Computed values

At the HSE06 on r2SCAN geometries level, an In atom (bonded to 5 O; 3.65 Å from the defect) at an O vacancy (charge +2; the missing O was bonded to 2 In and 2 Zn; nearest metals Zn at 2.3 Å, In at 2.5 Å, Zn at 3.1 Å, Ga at 3.3 Å and In at 3.3 Å) in InGaZnO4 (amorphous, low density, 5.24 g/cm³) (remark: such values missed their lab check, which had only other elements; a learned potential made the glass) shows a ¹¹⁵In NQCC (C_Q) of -139 MHz.
At the LAK on r2SCAN geometries level, an In atom (bonded to 5 O; 2.54 Å from the defect) at interstitial H (charge +1; as a hydroxyl; nearest metals In at 2.5 Å, In at 2.5 Å, In at 2.7 Å, In at 2.8 Å and In at 2.9 Å) in amorphous In2O3 (a-In2O3) (remark: such values missed their lab check, which had only other elements; a learned potential made the glass) shows a ¹¹⁵In NQCC (C_Q) of -107 MHz.
According to r2SCAN with semicore states, an In atom (bonded to 5 O at 2.05 to 2.27 Å) in amorphous In-Ga-Zn oxide (In:Ga:Zn = 2:1:1) (defect-free, quenched sample 1) (remark: such values missed their lab check, which had only other elements; a learned potential made the glass) has a ¹¹⁵In NQCC (C_Q) of -303 MHz.